First-principles data

* cleavage of the Si–C bond in SiF<sub>3</sub>-CH<sub>3</sub>, a molecular model of low-k organosilicate glass, by aqueous HF, with 3 extra explicit water molecules and 1 M etchant, via an associative route: DLPNO-CCSD(T)/CBS//B3LYP-D4 plus ωB97M-V/SMD solvation (remark: this method missed its lab check) effective activation Gibbs energy at 25 °C (maximum rise above the lowest preceding minimum, reactants included) 150.3 kJ mol⁻¹, log₁₀(k<sub>TST</sub>/s⁻¹) per bond (25 °C, [etchant] = 1 M) -13.5
* HBr-induced splitting of Sn(OH)<sub>3</sub>-OSn(OH)<sub>3</sub> (SnO<sub>2</sub> model cluster) at its Sn–O bond under aqueous conditions, pathway with the new ligand coordinating to the metal first, 3 additional explicit waters, preformed etchant complex at 1 mol/L: ωB97M-V/C-PCM//B3LYP-D4 (remark: this method missed its lab check; the metal has fewer neighbors than in many solids, so may react far more easily than its film; the metal may hold too few waters; ωB97M-V's barriers on metals are below measured ones; forms with a further bridge, which can be much lower, were left out) effective activation Gibbs energy at 25 °C (maximum rise above the lowest preceding minimum, reactants included) 48.2 kJ mol⁻¹, lg(k/s⁻¹) per bond from Eyring theory at 25 °C and c(preassociated etchant) = 1 mol/L 4.3
* Si-Si cleavage step of a-Si etching by aqueous HF<sub>2</sub>⁻ (modeled at SiH<sub>2</sub>-SiH<sub>2</sub> in the ring cluster SiH<sub>2</sub>(SiH<sub>2</sub>)<sub>4</sub>), associative alternative to the lowest reaction path identified, at 1 M etchant with 3 more explicit waters: PBE0-D3(BJ)/SMD//B3LYP-D4 (remark: this method missed its lab check; rough, as a constrained structure stands in for a saddle) effective activation Gibbs energy at 25 °C (maximum rise above the lowest preceding minimum, reactants included) 92.8 kJ mol⁻¹
* Si–Si bond cleavage by aqueous F⁻ at the (100)-like SiH<sub>2</sub>-Si edge site of the H-terminated Si10 cage cluster, extra explicit H2O: 3, etchant: 1 mol/L, pathway: direct, no adduct: PBE0-D3(BJ)/SMD//B3LYP-D4 (remark: this method missed its lab check) effective activation Gibbs energy at 25 °C (maximum rise above the lowest preceding minimum, reactants included) 104.0 kJ mol⁻¹, log₁₀(k<sub>TST</sub>/s⁻¹) per bond (25 °C, [etchant] = 1 M) -5.4
* aqueous cleavage of the Si-O bond of Si(OH)2-O in the ring Si(OH)2O(Si(OH)2O) (a cluster model of strained SiO2) by HF with H3O⁺, associative route in 1 M pre-associated etchant with 3 extra explicit solvent waters: ωB97M-V/C-PCM//B3LYP-D4 (remark: this method missed its lab check) effective activation Gibbs energy at 25 °C (maximum rise above the lowest preceding minimum, reactants included) 31.1 kJ mol⁻¹, lg(k/s⁻¹) per bond from Eyring theory at 25 °C and c(preassociated etchant) = 1 mol/L 7.3
* breaking of the Si-N bond of the SiN_x model cluster Si(NHSiH<sub>3</sub>)F<sub>2</sub>-NHSiH<sub>3</sub> by the HF/H<sub>3</sub>O⁺ pair in water, with 3 extra waters treated explicitly, 1 mol L⁻¹ preassembled etchant, via an associative path other than the lowest path identified: ωB97M-V/C-PCM//B3LYP-D4 (remark: this method missed its lab check; ωB97M-V's Si-N barriers are far below those from measured etch rates) effective activation Gibbs energy at 25 °C (maximum rise above the lowest preceding minimum, reactants included) 59.0 kJ mol⁻¹
* aqueous cleavage of the Si-O bond of SiH2(OSiH3)-OSiH3 (a cluster model of hydrogen silsesquioxane) by acid hydrolysis with H3O⁺, with 3 extra explicit water molecules and 1 M etchant, via an associative route: r2SCAN-D4/SMD//B3LYP-D4 (remark: this method missed its lab check; probably too high, as the hydronium must stay beside the bond) effective activation Gibbs energy at 25 °C (maximum rise above the lowest preceding minimum, reactants included) 77.3 kJ mol⁻¹, log₁₀(k<sub>TST</sub>/s⁻¹) per bond (25 °C, [etchant] = 1 M) -0.8
* the aqueous cleavage of the Si-N bond of Si(NH2)3-NHSi(CH3)3 (a cluster model of SiCN) by water (helped by H3PO4), 3 further explicit waters, etchant at 1 mol/L, an alternative to the lowest path found, associative path: ωB97M-V/SMD//B3LYP-D4 (remark: this method missed its lab check; ωB97M-V's Si-N barriers are far below those from measured etch rates) effective activation Gibbs energy at 25 °C (maximum rise above the lowest preceding minimum, reactants included) 91.9 kJ mol⁻¹
* the aqueous oxidation of the Ge-Si bond of GeH2(SiH3)-SiH3 (a cluster model of SiGe) by HO2⁻, 6 further explicit waters, etchant at 1 mol/L, multistep oxidation: PBE0-D3(BJ)/SMD//B3LYP-D4 (remark: this method missed its lab check; ωB97M-V's barriers for Ge and SiGe are far above those from measured etch rates) effective activation Gibbs energy at 25 °C (maximum rise above the lowest preceding minimum, reactants included) 46.1 kJ mol⁻¹, log₁₀(k<sub>TST</sub>/s⁻¹) per bond (25 °C, [etchant] = 1 M) 4.7
* aqueous cleavage of the Si-O bond of Si(OSi(OH)3)F2-OSi(OH)3 (a cluster model of SiO2) by OH⁻, with 3 extra explicit water molecules and 1 M etchant, via an associative route: r2SCAN-D4/SMD//B3LYP-D4 (remark: this method missed its lab check) effective activation Gibbs energy at 25 °C (maximum rise above the lowest preceding minimum, reactants included) 47.0 kJ mol⁻¹, log₁₀(k<sub>TST</sub>/s⁻¹) per bond (25 °C, [etchant] = 1 M) 4.6
* HF-assisted hydrolysis of the Si–Si bond in the silicon cluster model Si(OH)<sub>3</sub>-SiH<sub>3</sub> in aqueous solution, associative alternative to the lowest reaction path identified, at 1 M etchant with 3 more explicit waters: LC-ωPBE-D3(BJ)/SMD//B3LYP-D4 (remark: this method missed its lab check; a structure keeps a stray imaginary mode) effective activation Gibbs energy at 25 °C (maximum rise above the lowest preceding minimum, reactants included) 124.8 kJ mol⁻¹
* Si-Ge bond oxidation in an aqueous medium with H<sub>2</sub>SO<sub>5</sub> as the oxidizing agent (SiGe represented by a SiH<sub>2</sub>(GeH<sub>3</sub>)-GeH<sub>3</sub> cluster), concerted oxidation pathway, 3 extra explicit waters, 1 mol L⁻¹ pre-associated etchant: ωB97M-V/SMD//B3LYP-D4 (remark: this method missed its lab check; ωB97M-V's barriers for Ge and SiGe are far above those from measured etch rates) effective activation Gibbs energy at 25 °C (maximum rise above the lowest preceding minimum, reactants included) 136.8 kJ mol⁻¹, lg(k/s⁻¹) per bond from Eyring theory at 25 °C and c(preassociated etchant) = 1 mol/L -11.2